Computed values

| formula | symmetry | system | theory | remark | top zone-centre optical mode [cm^-1] | measured |
|---|---|---|---|---|---|---|
| hexagonal Ta4MgC2As | P-6m2 | - | GGA-PBEsol | without LO-TO splitting | 663 | - |
| tetragonal SrNiPtSn2 | P4/nmm | - | PET-OMat-S (machine-learned potential) | without LO-TO splitting | 202 | - |
| trigonal Cs2TaBr6 | P-3m1 | - | MACE-MPA-0 (machine-learned potential) | without LO-TO splitting | 195 | - |
| L12 UAl3 | - | - | HSEsol | not the ground state; doubtful; without LO-TO splitting | 273 | - |
| Si | C2/m | +3.6% biaxial strain in the (010) plane, other dimensions held | HSE06 | without LO-TO splitting | 509 | unstrained Si (diamond, Fd-3m): highest zone-centre phonon = 15.56 THz (Raman spectroscopy) |
| tetragonal KIn3P2Te2 | P-4m2 | - | SevenNet-l3i5 (machine-learned potential) | without LO-TO splitting | 316 | - |
| tetragonal Mn2Ru3Pt2Ni3 | P4/mmm | - | GGA-PBEsol | without LO-TO splitting | 269 | - |
| tetragonal Sr4Cr2C | I41/amd | - | SevenNet-l3i5 (machine-learned potential) | not the ground state; without LO-TO splitting | 348 | - |
| Ba2Ca2SbBiSe | I4mm | - | PET-MAD-S 1.6 (machine-learned potential) | without LO-TO splitting | 333 | - |
| cubic NbPt3 | Pm-3m | - | PBEsol+D3(BJ) | without LO-TO splitting | 187 | - |
| tetragonal BaAl4 | I4/mmm | -0.75% equibiaxial strain in (001) | GGA-PBEsol | without LO-TO splitting | 343 | - |
| monoclinic C4H14Br2CoN2O6 | P21/c | - | GGA-PBEsol | without LO-TO splitting | 3419 | - |
| orthorhombic MnFe2Si3 | Cmmm | - | HSE06 | doubtful; without LO-TO splitting | 418 | - |
| SrPdBr6 | R-3 | - | PET-OMat-S (machine-learned potential) | without LO-TO splitting | 230 | - |
| triclinic C7H6N4Se3 | P-1 | - | PET-MAD-S 1.6+D3(BJ) (machine-learned potential) | without LO-TO splitting | 3152 | - |
| rhombohedral TiWS3Se | R3m | - | GFN1-xTB (tight binding) | doubtful: it relaxed to a cell whose proportions differ from the given one's by over 8%; without LO-TO splitting | 407 | - |